According to PBEsol, N$_4$Sc$_2$Zr$_3$ [P$\bar{3}$m1, #164] has a reflectance at 589 nm of 43.81 %, a refractive index at 589 nm of 1.627, an extinction coefficient at 589 nm of 2.164, a refractive index at 193 nm of 2.190 and an extinction coefficient at 193 nm of 1.710.

According to r2SCAN, IrMg$_3$O$_6$ [R$\bar{3}$, #148] (-1% isotropic strain within the (0001) plane) has a reflectance at 589 nm of 30.94 %, a refractive index at 589 nm of 1.692, an extinction coefficient at 589 nm of 1.598, a refractive index at 193 nm of 2.136 and an extinction coefficient at 193 nm of 1.285.

At the rev-vdW-DF2 level, HNiS$_2$ [Pmn2$_1$, #31] shows a reflectance at 589 nm of 45.33 %, a refractive index at 589 nm of 2.467, an extinction coefficient at 589 nm of 2.456, a refractive index at 193 nm of 1.602 and an extinction coefficient at 193 nm of 0.918.

According to evGW0@r²SCAN, S$_2$SeSn$_5$Te$_2$ [I4mm, #107] has a reflectance at 589 nm of 56.69 %, a refractive index at 589 nm of 4.129, an extinction coefficient at 589 nm of 3.439, a refractive index at 193 nm of 1.142 and an extinction coefficient at 193 nm of 1.972.

At the PBEsol level, TaRu [P4/mmm] shows a reflectance at 589 nm of 52.52 %, a refractive index at 589 nm of 4.234, an extinction coefficient at 589 nm of 2.877 and a refractive index at 193 nm of 1.335.

According to r2SCAN, Ag$_2$AuPdSi$_6$ [P2, #3] has a reflectance at 589 nm of 61.81 %, a refractive index at 589 nm of 3.543, an extinction coefficient at 589 nm of 4.059, a refractive index at 193 nm of 1.086 and an extinction coefficient at 193 nm of 2.213.

At the r2SCAN level, OTi$_2$Zr$_2$ [P4/mmm, #123] shows a reflectance at 589 nm of 59.26 %, a refractive index at 589 nm of 3.258, an extinction coefficient at 589 nm of 3.722, a refractive index at 193 nm of 1.007 and an extinction coefficient at 193 nm of 1.846.

At the PBEsol level, HfRhIn5 [P4/mmm] (at 1 GPa) shows a reflectance at 589 nm of 54.80 %, a refractive index at 589 nm of 3.218, an extinction coefficient at 589 nm of 3.269, a refractive index at 193 nm of 0.862 and an extinction coefficient at 193 nm of 2.477.

In the lab, unstrained GeSe (Pnma) shows a refractive index of 4.25 (at 589 nm). At the mBEEF level, GeSe [Pmma, #51] (same cell size and shape as GeS) shows a reflectance at 589 nm of 22.02 %, a refractive index at 589 nm of 2.743, an extinction coefficient at 589 nm of 0.247, a refractive index at 193 nm of 1.952 and an extinction coefficient at 193 nm of 2.257.

According to r2SCAN, Au9ZnGa2 [P4/mmm] has a reflectance at 589 nm of 68.16 %, a refractive index at 589 nm of 1.395, an extinction coefficient at 589 nm of 3.434, a refractive index at 193 nm of 1.522 and an extinction coefficient at 193 nm of 1.682.

According to PBEsol, CrB-type BNb [Cmcm, #63] (+3% isotropic strain within the (010) plane) has a reflectance at 589 nm of 52.26 %, a refractive index at 589 nm of 3.214, an extinction coefficient at 589 nm of 3.028, a refractive index at 193 nm of 1.867 and an extinction coefficient at 193 nm of 2.453.

At the rev-vdW-DF2 level, MoPbO2 [P3m1] shows a reflectance at 589 nm of 60.77 %, a refractive index at 589 nm of 1.385, an extinction coefficient at 589 nm of 2.904, a refractive index at 193 nm of 2.341 and an extinction coefficient at 193 nm of 1.277.

At the HSE06+BSE level, O$_3$PbSn [P4/mbm, #127] shows a reflectance at 589 nm of 19.17 % and a refractive index at 589 nm of 2.558.

According to PBEsol, Pd5PbAs [P4/mmm] has a reflectance at 589 nm of 62.53 %, a refractive index at 589 nm of 2.801, an extinction coefficient at 589 nm of 3.931, a refractive index at 193 nm of 1.621 and an extinction coefficient at 193 nm of 1.781.

Experiment gives CSi (moissanite, P63mc) a refractive index of 2.69 (single crystal). At the HSE06+BSE level, CSi [P3m1, #156] shows a reflectance at 589 nm of 21.59 % and a refractive index at 589 nm of 2.736.

According to PBEsol, LaO$_6$OsRa$_2$ [Fm$\bar{3}$m, #225] (+1% isotropic strain within the (001) plane) has a reflectance at 589 nm of 20.05 %, a refractive index at 589 nm of 2.621, an extinction coefficient at 589 nm of 0.045, a refractive index at 193 nm of 2.716 and an extinction coefficient at 193 nm of 1.602.